Calculated properties

otherwise clean Si(001)-2×1, reaction SbH* → Sb* + H* (decomposition of an adsorbed fragment; the group's H moves to a surface Si atom that is two bonds from its site) bridging the two atoms of one dimer (Si and Si), 2.36 nm² cell by r2SCAN+rVV10 (remark: this method missed its lab check on barriers) → activation barrier 0.39 eV, reverse reaction barrier 0.85 eV
4H-SiC(000-1), with one F on each top C atom, etch step F2(g) → F (near the surface, with no covalent bond to it) + F (on its neighbour Si), with the surface's C-Si parted (the first reaction of F2 near the C-Si back bond of (*Si)3CF), 0.98 nm² cell by RPBE//r2SCAN+rVV10 (remark: r2SCAN+rVV10 missed its lab check on barriers; another bond may react more easily; on the hexagonally stacked one of this polytype's two terraces) → energy barrier from the adsorbed state 1.61 eV, ΔETS (relative to the separated reactants) 1.68 eV, Ea,rev 1.35 eV, overall barrier height, max(Ej − Ei) for state j after state i 1.68 eV
α-cristobalite SiO2(101) with 4.9 single silanols per nm², reaction O-Hf(NEtMe)2(OH)* + H2O → O-Hf(NEtMe)(OH)2* + HNEtMe (co-reactant's ligand exchange; following O-H* + Hf(NEtMe)4 → O-Hf(NEtMe)3* + HNEtMe and then O-Hf(NEtMe)3* + H2O → O-Hf(NEtMe)2(OH)* + HNEtMe; the grafted Hf is bonded to one O and one OH of the surface), 1.63 nm² cell by rev-vdW-DF2//r2SCAN+rVV10 (remark: r2SCAN+rVV10 missed its lab check on barriers; a lower path may exist) → energy barrier measured from the adsorbed state 0.55 eV, energy of the transition state above the separated reactants -0.25 eV, reverse activation energy from the adsorbed products 0.74 eV, overall activation energy, largest rise from any state to a later one, with desorption included 0.66 eV
otherwise clean Si(001)-2×1, with its top layer of Ge, reaction CH(CH3)2* → H* + C3H6(g) (β-hydride elimination; the group's β H atom goes to a surface Ge atom that is two bonds from its site) at the two atoms of one dimer (Ge-CH(CH3)2 and Ge-H), 2.36 nm² cell by HSE06-D3(BJ)//r2SCAN+rVV10 (remark: not checked against measurements; a spin crossing wasn't calculated; a state with two lone dangling bonds may have a lower, spin-polarized form) → activation energy 1.92 eV, reverse activation energy relative to the adsorbed products 0.76 eV, overall activation energy (maximum energy increase from any state to any later state, including desorption) 2.04 eV
amorphous HfO₂ surface bearing 6.7 OH groups per nm², reaction O-H* + SiMe3(OMe) → O-SiMe3* + MeOH (SiMe3(OMe) = methoxytrimethylsilane), 1.19 nm² cell by ωB97M-V//r2SCAN+rVV10 (remark: r2SCAN+rVV10 missed its lab check on barriers; one patch of a glass that a learned potential made) → reaction barrier from the adsorbed state 1.13 eV, saddle-point energy relative to the isolated reactants -0.29 eV
β-Si3N4(0001) with 6.0 OH and 6.0 NH per nm², reaction RuCpEt(CO)2 → Ru(C5H5)Et(CO)* + CO (RuCpEt(CO)2 = dicarbonyl(cyclopentadienyl)(ethyl)ruthenium), 1.50 nm² cell by HSE06-D3(BJ)//r2SCAN+rVV10 (remark: r2SCAN+rVV10 missed its lab check on barriers; the slab has a lower form) → reaction barrier from the adsorbed state 2.17 eV, saddle-point energy relative to the isolated reactants 1.45 eV
clean C54-TiSi₂(001), reaction RuCpEt(CO)2 → Ru(C5H5)(CO)2* + Et* (RuCpEt(CO)2 = dicarbonyl(cyclopentadienyl)(ethyl)ruthenium), 1.57 nm² cell by r2SCAN+rVV10 (remark: this method missed its lab check on barriers; a higher saddle may lie on the way; includes a rearrangement of the surface; the adsorbed molecule has a nearly broken bond; the slab has a lower form) → reaction barrier from the adsorbed state 1.37 eV
a-InGaZnO₄ surface, OH coverage 6.9 nm⁻², etch step *In + *OH + HF(g) + HF(g) → *In-F + HF(g) + H2O(g) (HF turning OH into H2O, with a second HF as the proton's relay, with its F going to In), 1.16 nm² cell by HSE06-D3(BJ)//r2SCAN+rVV10 (remark: not checked against measurements; a higher saddle may lie on the way; one patch of a glass that a learned potential made; the saddle covers only a later part of the step; the surface is metastable, as it has a lower form) → forward activation energy, relative to the initial state (IS) 0.12 eV, ΔETS (relative to the separated reactants) -1.69 eV, overall energy barrier, desorption included (largest energy rise from any state to any later state) 1.37 eV
clean W(110), reaction Ru(dmpd)2 → C14H21Ru* + H* (by C-H scission; Ru(dmpd)2 = bis(2,4-dimethylpentadienyl)ruthenium), 1.13 nm² cell by RPBE//r2SCAN+rVV10 (remark: r2SCAN+rVV10 missed its lab check on barriers; crowded by its periodic images; the adsorbed molecule has a nearly broken bond) → reaction barrier from the adsorbed state 0.50 eV
HfSiO₄ in non-crystalline form, reaction Si-O + H2O → Si-OH + H-O of one molecule with one Si-O bond, at one 1.61 Å bond picked as typical, with the attacked Si bonded to 4 O, and the leaving O to 1 Si and 2 Hf at angles of 96° and 159° to the bond by r2SCAN+rVV10 (remark: barely checked against measurements; a learned potential made the glass; other bonds change too; probably about 0.2 eV too low, to judge by coupled cluster on molecules; the search is unsure in glasses with a metal; includes the molecule's move from another atom, where it may react more easily; the attacked bond doesn't fully break) → activation barrier ΔE‡ referenced to the molecule's most stable precursor state at the bond 1.10 eV
H-covered Ge(001)-2×1, with one B atom as the first atom's partner in its dimer, reaction H* + H* → H2(g) (recombinative desorption) at neighbouring atoms of two dimers in one row (Ge-H and Ge-H), no H on B, 2.56 nm² cell by HSE06-D3(BJ)//r2SCAN+rVV10 with a ωB97M-V cluster correction (remark: r2SCAN+rVV10 missed its lab check on barriers) → activation barrier 2.20 eV, reverse activation energy from the adsorbed products 0.47 eV
amorphous Ta₂O₅ surface bearing 4.7 OH groups per nm², reaction O-H* + MoCl5 → O-MoCl4* + HCl at a full inhibitor layer of butanethiol (bound by BuSH + OH* → C4H9S* + H2O; 3.1 per nm²), 1.27 nm² cell by rev-vdW-DF2//r2SCAN+rVV10 (remark: not checked against measurements; from a constrained structure, not a true saddle; one patch of a glass that a learned potential made; the reference layer relaxed to a lower form; the slab has a lower form) → reaction barrier from the adsorbed state 1.32 eV
bare Cu(111), reaction CH3O3S* → CH3O2S* + O* at a full inhibitor layer of methanesulfonic acid (bound by MeSO3H → CH3SO3* + ½ H2; 5.4 per nm²), 1.48 nm² cell by optB88-vdW//r2SCAN+rVV10 (remark: r2SCAN+rVV10 missed its lab check on layers' densities and losses; other bonds change too; the initial surface has a lower form) → activation energy 1.46 eV
H-precovered GaN(0001), reaction H* + H* → H2(g) (recombinative desorption) at two neighbouring top atoms (Ga-H and Ga-H), H on three top atoms in four, 1.05 nm² cell by HSE06-D3(BJ)//r2SCAN+rVV10 (remark: r2SCAN+rVV10 missed its lab check on barriers) → activation barrier 2.68 eV, reverse activation energy from the adsorbed products 0.35 eV
bare Ru(0001), reaction tBuCOOH → O2CtBu* + H* (by O-H scission; tBuCOOH = pivalic acid), 1.01 nm² cell by optB88-vdW//r2SCAN+rVV10 (remark: r2SCAN+rVV10 missed its lab check on barriers) → reaction barrier from the adsorbed state 0.42 eV, saddle-point energy relative to the isolated reactants -0.70 eV
a-Si₂N₂O with mixed termination (1.7 NH₂ + 3.4 OH + 3.4 NH per nm²), reaction N-H* + Si2H6 → N-SiH3* + SiH4, 1.18 nm² cell by rev-vdW-DF2//r2SCAN+rVV10 (remark: r2SCAN+rVV10 missed its lab check on barriers; its edge-sharing tetrahedra may be unusually reactive; one patch of a glass that a learned potential made; the slab has a lower form) → reaction barrier from the adsorbed state 1.66 eV, saddle-point energy relative to the isolated reactants 1.24 eV
hydroxylated tetragonal SrTiO3(001), SrO-ended, with 3.3 OH that bridge two Sr and 3.3 lattice OH per nm², etch step *Sr + *OH + HF(g) + H2O(g) → *Sr-F + H2O(g) + H2O(g) (HF turning OH into H2O, with H2O as the proton's relay, with its F going to Sr), 1.21 nm² cell by ωB97M-V//r2SCAN+rVV10 (remark: not checked against measurements; a higher saddle may lie on the way; the saddle covers only a later part of the step; the saddle may be that of another motion; the surface is metastable, as it has a lower form) → forward activation energy, relative to the initial state (IS) 0.05 eV, ΔETS (relative to the separated reactants) -2.33 eV, overall energy barrier, desorption included (largest energy rise from any state to any later state) 1.61 eV
amorphous Al₂O₃ surface bearing 7.2 OH groups per nm², reaction butanal → C4H7O* + H* (as an enolate), 1.11 nm² cell by r2SCAN+rVV10 (remark: this method missed its lab check on barriers; includes a surface proton's move; one patch of a glass that a learned potential made; the slab has a lower form) → reaction barrier from the adsorbed state 0.99 eV
bare bixbyite In₂O₃(111) surface, ligand transfer O* + SF4 → O-SF3* + F*, which hands F to a top In atom (originally bonded to 5 O), 1.78 nm² cell by r2SCAN+rVV10 (remark: not checked against measurements; a lower path may exist; the ligand ends on another atom) → energy barrier from the adsorbed state 0.10 eV, ΔETS (relative to the separated reactants) -0.95 eV, overall barrier height, max(Ej − Ei) for state j after state i 0.10 eV
clean Pt(111), reaction MoO2Cl2 → MoOCl2* + O* (dissociative adsorption), 1.07 nm² cell by r2SCAN+rVV10 (remark: this method missed its lab check on barriers; its electronic state is in doubt; other bonds change too) → activation energy relative to the initial point of the path 1.23 eV, energy of the transition state above the separated reactants -0.48 eV, reverse reaction barrier 0.38 eV, overall kinetic barrier (largest cumulative energy climb between any state and a later one) 1.23 eV